LDA predicts that hexagonal ordered Hf1.5Ti0.5MoN3 (space group No. 189) has a DOS near E_F (about ±0.4 eV) of 0.391 states/eV per atom and a ΔE_mix vs. P-6m2 HfTiN2 and P-6m2 HfMoN2 of -54.20 meV/atom. PBE gives a mercury atom occupying an indium lattice site (Hg_In) in orthorhombic AgInOSe (space group No. 24) (12.5% Hg substitution) a DOS near E_F (about ±0.4 eV) of 0.202 states/eV per atom. revPBE+D3(BJ) gives trigonal LiAg2 (space group No. 164) a DOS near E_F (about ±0.4 eV) of 0.296 states/eV per atom. PBE predicts that trigonal Si3GeSn2 (space group No. 156) has a DOS near E_F (about ±0.4 eV) of 0.093 states/eV per atom.